When La$_2$Gd$_2$Cu$_2$TiO$_{10}$ [No. 14] is calculated with HSE06, on the structure from r2SCAN+U, the clamped-ion dielectric permittivity ε(∞) is 4.88.